r2SCAN meta-GGA predicts that a Bi-for-B substitution in cubic boron arsenide has a shortest Bi–As separation, defect charge +2 of 2.48 angstrom, a Bi displacement from the ideal lattice site, charge state +2 of 0.10 angstrom, a shortest Bi–As separation, defect charge +1 of 2.52 angstrom, a Bi displacement from the ideal lattice site, charge state +1 of 0.20 angstrom, a shortest Bi–As separation, defect charge 0 of 2.52 angstrom and a Bi displacement from the ideal lattice site, charge state 0 of 0.43 angstrom.